- orthorhombic CoPd₂ (Pnma): DFT-r2SCAN average Bader volume of Co 11.0 Å³, average Bader volume of Pd 15.4 Å³
- triclinic Rb₂PbO₂ (P1̄): r2SCAN+rVV10 electron effective mass 0.81 m0
- LaY2Mg3Rh2Pt (Amm2): DFT-r2SCAN reflectivity at 450 nm 55 %, reflectivity at 550 nm 57 %, reflectivity at 633 nm 57 %, reflectivity at 650 nm 58 %
- Ti2PdN (P63/mmc): DFT-r2SCAN bare intraband plasma frequency ħω_p 3.97 eV, lowest bare plasma energy over all polarisations 3.56 eV, energy of the lowest plasmon mode 11.69 eV, quasi-static Q_LSPR (−ε_1/ε_2) at 633 nm 0.31, opaque-surface solar absorptance α_sol 41 %, light transmittance τ_v of a 10 nm layer 29 %